Computed values

Compound, Space group, Theory, K0 [GPa]
BiRh3Mn2, No. 129, r²SCAN, 166
Ta4Ag3LiO12, No. 6, r²SCAN, 159